{"formula": "gaseous PdF(acac)⁺", "case": "doublet, cation of: (acetylacetonato)fluoropalladium", "xc": "ωB97M-V//ωB97X-D3(BJ)", "E_elec(S = 3/2) − E_elec(S = 1/2) [eV]": 0.48}